When a Ga atom (bonded to 4 O at 1.81 to 1.91 Å) (the highest in coupling of 3 such) in amorphous InGaZnO4 of low density (4.75 g/cm³) (defect-free, quenched sample 6) is calculated with HSE06 on r²SCAN geometries (remark: such values missed their lab check; a learned potential made the glass), the ⁷¹Ga quadrupolar coupling constant C_Q is 18.5 MHz.